Calculated properties

According to r2SCAN+rVV10, RuOCl2 [Immm] (at 600 K) (remark: These force constants put the top of the spectrum at 860 cm⁻¹, where frozen waves give 912, so the fit is doubtful) has a median free path (heat carriers) of 31 nm, a median speed (heat carriers) of 3.8 km/s and a median lifetime (heat carriers) of 6.9 ps. According to r2SCAN+rVV10, BaSeF [C2/m] (at 300 K) has a median free path (heat carriers) of 14 nm, a median speed (heat carriers) of 1.9 km/s and a median lifetime (heat carriers) of 7.3 ps. According to r²SCAN, YScN2 [R-3m] (at 300 K) has a median free path (heat carriers) of 30 nm, a median speed (heat carriers) of 4.1 km/s and a median lifetime (heat carriers) of 6.8 ps. According to r²SCAN, La2O5S2Zr2 [No. 139] (calculated at 300 K) has a median free path (heat carriers) of 56 nm, a median speed (heat carriers) of 3.0 km/s and a median lifetime (heat carriers) of 16 ps. At the r²SCAN level, MnN3Sr2 [No. 64] (calculated at 300 K) shows a median free path (heat carriers) of 31 nm, a median speed (heat carriers) of 2.9 km/s and a median lifetime (heat carriers) of 8.2 ps. At the r2SCAN+rVV10 level, LuOBr [P4/nmm] (at 600 K) shows a median free path (heat carriers) of 2.9 nm, a median speed (heat carriers) of 2.3 km/s and a median lifetime (heat carriers) of 1.8 ps. According to r²SCAN, BrGa3Li4O12Si3 sodalite (calculated at 300 K) has a median free path (heat carriers) of 100 nm, a median speed (heat carriers) of 2.9 km/s and a median lifetime (heat carriers) of 29 ps. At the r2SCAN+U level, AlCr2O6Sc [No. 146] (calculated at 300 K) shows a median free path (heat carriers) of 76 nm, a median speed (heat carriers) of 4.7 km/s and a median lifetime (heat carriers) of 14 ps. At the r2SCAN+rVV10 level, Al5AuTe8 [No. 111] (calculated at 300 K) shows a median free path (heat carriers) of 9.2 nm, a median speed (heat carriers) of 1.3 km/s and a median lifetime (heat carriers) of 7.8 ps. At the r2SCAN+rVV10 level, AgAlGeTe4 [No. 82] (calculated at 300 K) shows a median free path (heat carriers) of 66 nm, a median speed (heat carriers) of 1.6 km/s and a median lifetime (heat carriers) of 36 ps. According to r²SCAN, AlO6Sc3 [No. 36] (calculated at 600 K) has a median free path (heat carriers) of 6.6 nm, a median speed (heat carriers) of 4.1 km/s and a median lifetime (heat carriers) of 1.4 ps. At the r2SCAN+rVV10 level, Al2SbAs [P-4m2] (at 300 K) shows a median free path (heat carriers) of 270 nm, a median speed (heat carriers) of 2.6 km/s and a median lifetime (heat carriers) of 110 ps. At the r2SCAN+U level, LiCo2O4 [P2/m] (at 300 K) shows a median free path (heat carriers) of 21 nm, a median speed (heat carriers) of 5.0 km/s and a median lifetime (heat carriers) of 4.3 ps. According to r2SCAN+U, Ca2CoNbO6 [No. 14] (calculated at 600 K) has a median free path (heat carriers) of 23 nm, a median speed (heat carriers) of 4.0 km/s and a median lifetime (heat carriers) of 4.5 ps. According to r2SCAN+U, CoNiO6Y2 [No. 14] (calculated at 300 K) has a median free path (heat carriers) of 38 nm, a median speed (heat carriers) of 3.5 km/s and a median lifetime (heat carriers) of 10 ps. At the r²SCAN level, Ba4GaO8Sb [No. 65] (calculated at 600 K) shows a median free path (heat carriers) of 15 nm, a median speed (heat carriers) of 2.5 km/s and a median lifetime (heat carriers) of 5.3 ps. At the r2SCAN+rVV10 level, PtS2 [No. 166] (calculated at 600 K) shows a median free path (heat carriers) of 98 nm, a median speed (heat carriers) of 3.0 km/s and a median lifetime (heat carriers) of 24 ps. At the r²SCAN level, B8 BaO (calculated at 300 K) shows a median free path (heat carriers) of 8.9 nm, a median speed (heat carriers) of 2.3 km/s and a median lifetime (heat carriers) of 4.1 ps. According to r²SCAN, Zr2RuPdSb2 [I-42d] (at 300 K) has a median free path (heat carriers) of 55 nm, a median speed (heat carriers) of 2.6 km/s and a median lifetime (heat carriers) of 18 ps. At the r2SCAN+rVV10 level, In2Se5 [No. 87] (calculated at 600 K) shows a median free path (heat carriers) of 20 nm, a median speed (heat carriers) of 1.7 km/s and a median lifetime (heat carriers) of 10 ps. According to r²SCAN, AlAs2KO7 [No. 2] (calculated at 300 K) has a median free path (heat carriers) of 3.0 nm, a median speed (heat carriers) of 2.1 km/s and a median lifetime (heat carriers) of 1.7 ps. At the r²SCAN level, Al2O14P4Sr [No. 2] (calculated at 600 K) shows a median free path (heat carriers) of 2.5 nm, a median speed (heat carriers) of 2.6 km/s and a median lifetime (heat carriers) of 1.1 ps. According to r²SCAN, BiCa2MgN [No. 123] (calculated at 300 K) has a median free path (heat carriers) of 13 nm, a median speed (heat carriers) of 2.5 km/s and a median lifetime (heat carriers) of 7.6 ps. According to r2SCAN+rVV10, Ba2Cs2S6U [No. 12] (calculated at 600 K) has a median free path (heat carriers) of 5.5 nm, a median speed (heat carriers) of 1.5 km/s and a median lifetime (heat carriers) of 3.6 ps. At the r2SCAN+rVV10 level, Sc2Te3 [No. 12] (calculated at 300 K) shows a median free path (heat carriers) of 55 nm, a median speed (heat carriers) of 1.9 km/s and a median lifetime (heat carriers) of 26 ps. According to r2SCAN+U, MgMoO6Ta [No. 102] (calculated at 300 K) has a median free path (heat carriers) of 11 nm, a median speed (heat carriers) of 3.0 km/s and a median lifetime (heat carriers) of 3.6 ps. According to r2SCAN+U, Gd5O12V2 [No. 5] (calculated at 600 K) has a median free path (heat carriers) of 28 nm, a median speed (heat carriers) of 2.9 km/s and a median lifetime (heat carriers) of 8.3 ps. At the r2SCAN+rVV10 level, BrOPr [No. 129] (calculated at 600 K) shows a median free path (heat carriers) of 7.2 nm, a median speed (heat carriers) of 2.5 km/s and a median lifetime (heat carriers) of 3.1 ps. According to r2SCAN+rVV10, ordered Mg0.5Zn0.5Se [No. 122] (calculated at 300 K) has a median free path (heat carriers) of 160 nm, a median speed (heat carriers) of 2.3 km/s and a median lifetime (heat carriers) of 57 ps. According to r²SCAN, HfMgO3 [No. 148] (calculated at 300 K) has a median free path (heat carriers) of 80 nm, a median speed (heat carriers) of 3.1 km/s and a median lifetime (heat carriers) of 21 ps. According to r²SCAN, C3CsMnN3 [No. 225] (calculated at 300 K) has a median free path (heat carriers) of 8.3 nm, a median speed (heat carriers) of 4.3 km/s and a median lifetime (heat carriers) of 2.0 ps. At the r²SCAN level, FeSbSe [P21/c] (at 300 K) shows a median free path (heat carriers) of 91 nm, a median speed (heat carriers) of 3.0 km/s and a median lifetime (heat carriers) of 28 ps.